First-principles data

symmetric (210)[001] tilt GB (Σ = 5) in L1_2-phase Al3Sc decorated with C interstitials, number of solute atoms per unit GB area = 0.89 nm⁻² / PBEsol (remark: not checked against measurements) / segregation energy at the most favourable site relative to the corresponding bulk Al3Sc site, negative if bound -0.37 eV